{"formula": "NaBeN", "sg": "Cmce, No. 64", "xc": "DFT-r2SCAN", "net moment [μB/atom]": 0.00}